Computed values

## reduced-density amorphous InGaZnO₄ (ρ = 5.53 g cm⁻³), In atom (neighbours O at 2.12, 2.15, 2.26 and 2.28 Å; H at 1.72 Å; nearest metal Zn at 3.24 Å; 1.72 Å from the defect) at interstitial H (charge -1; as H on metal; nearest metals In at 1.7 Å, Ga at 2.9 Å, In at 2.9 Å, Ga at 3.4 Å and Ga at 3.5 Å)
r²SCAN results
remark: not checked against measurements; a learned potential made the glass; usually not the lowest form at this charge; includes a lasting rearrangement of the glass; without the cell's charged background, about 0.2 eV higher per unit of positive charge; with the core hole its sign may differ
initial-state contribution to the In 1s binding energy shift from the average over In atoms in the defect-free film: -0.03 eV
initial-state contribution to the In 1s binding energy shift, referenced to the same atom with no defect present: -0.38 eV

## amorphous In-Ga-Zn oxide (In:Ga:Zn = 10:1:1), In atom (bonded to 5 O; 3.51 Å from the defect) (the higher in shift of 2 such) at interstitial H (charge +1; as a hydroxyl; nearest metals In at 2.5 Å, In at 2.7 Å, Zn at 2.7 Å, In at 2.9 Å and In at 3.1 Å)
r²SCAN results
remark: not checked against measurements; a learned potential made the glass; without the cell's charged background, about 0.2 eV higher per unit of positive charge; with the core hole its sign may differ
initial-state contribution to the In 1s binding energy shift from the average over In atoms in the defect-free film: 0.16 eV
initial-state contribution to the In 1s binding energy shift, referenced to the same atom with no defect present: 0.09 eV

## amorphous In2O3, In atom (bonded to 6 O; 2.62 Å from the defect) at interstitial H (charge +1; as a hydroxyl; nearest metals In at 2.6 Å, In at 2.6 Å, In at 2.9 Å, In at 3.0 Å and In at 3.2 Å)
r²SCAN results
remark: not checked against measurements; a learned potential made the glass; without the cell's charged background, about 0.2 eV higher per unit of positive charge; with the core hole its sign may differ
initial-state contribution to the In 1s binding energy shift from the average over In atoms in the defect-free film: -0.13 eV
initial-state contribution to the In 1s binding energy shift, referenced to the same atom with no defect present: 0.06 eV

## amorphous oxide with a metal composition of In:Ga:Zn = 5:1:3, In atom (bonded to 6 O; 3.51 Å from the defect) at interstitial H (charge -1; as H on metal; nearest metals Zn at 1.7 Å, In at 1.7 Å, Zn at 2.5 Å, In at 3.1 Å and In at 3.3 Å)
r²SCAN results
remark: not checked against measurements; a learned potential made the glass; usually not the lowest form at this charge; without the cell's charged background, about 0.2 eV higher per unit of positive charge; with the core hole its sign may differ
initial-state contribution to the In 1s binding energy shift from the average over In atoms in the defect-free film: -0.42 eV
initial-state contribution to the In 1s binding energy shift, referenced to the same atom with no defect present: -0.39 eV